Simulation summary

- copper zinc tungsten oxide (CuZnW2O8) (P-1): r2SCAN+U shear modulus 56 GPa, Young's modulus 149 GPa
- scandium manganese germanide (ScMnGe) (P-62m): DFT-r2SCAN shear modulus 65 GPa, Young's modulus 158 GPa
- AgInSiS4 (I-4): DFT-r2SCAN shear modulus 15 GPa, Young's modulus 39.3 GPa
- Co2Al intermetallic (P-3m1): DFT-r2SCAN shear modulus 107.6 GPa, Young's modulus 268 GPa
- Na2P2S6 (P2_1/m): DFT-r2SCAN shear modulus 5 GPa, Young's modulus 14 GPa
- double perovskite Ba2LuNbO6: DFT-r2SCAN shear modulus 94 GPa, Young's modulus 234 GPa
- BaSeF (Cmce): r2SCAN+rVV10 shear modulus 20 GPa, Young's modulus 53 GPa
- KGe2N3 (Cmc2_1): DFT-r2SCAN shear modulus 88 GPa, Young's modulus 223 GPa
- ScSbTe3 (Pnma): r2SCAN+rVV10 shear modulus 15 GPa, Young's modulus 37 GPa
- AgCuF3 (P21/c): r2SCAN+U+rVV10 shear modulus 18 GPa, Young's modulus 52 GPa
- PaCF (R-3m): DFT-r2SCAN shear modulus 71.8 GPa, Young's modulus 187 GPa
- rubidium cobalt oxide (Rb8Co3O8) (C2/m): DFT-r2SCAN shear modulus 9 GPa, Young's modulus 25 GPa